Calculated properties

orthorhombic MnRhSi (Pnma, no. 62) was studied in PBEsol, where its density of states N(E) averaged over approximately EF ± 0.4 eV equals 0.587 states/eV per atom, its spin polarization P close to the Fermi level equals -25.98 % and its largest atomic spin magnetic moment equals 3.180 Bohr magnetons.